| compound | system | theory | remark | result |
|---|---|---|---|---|
| monolayer MoS2 containing O_S substitutional defects at 0.7 nm⁻² | recoil ejection of Mo from the surface, kick along the outward normal to the Mo atom, which has 5 Mo-S and 1 Mo-O bonds to the surface and lies 1.63 Å below the highest atom, 1.40 nm² cell at 0 K | r2SCAN | not checked against measurements | frozen-atom removal energy (to take neutral Mo far away with every atom frozen) 13.77 eV |
| adsorbate-free InP(110) | recoil ejection of P from the surface, kick 25° from the outward normal at a random open azimuth to the P atom, which has 3 P-In bonds to the surface and lies 0.01 Å below the highest atom, 1.47 nm² cell at 0 K | HSE06 on r2SCAN geometries | not checked against measurements | frozen-atom removal energy (to take neutral P far away with every atom frozen) 5.44 eV |